First-principles data

With DFT (PBEsol), we obtain for one Co adatom at the triangular-microfaceted B step of the Pd(111) surface (remark: the adatom is metastable, as it's lower once it enters or rearranges the surface) a distance to the nearest Pd atom (at the step's foot) of 2.38 Å, a Bader charge (at the step's foot) of 0.43 e and a magnitude of its Hirshfeld spin moment (at the step's foot) of 2.31 μB.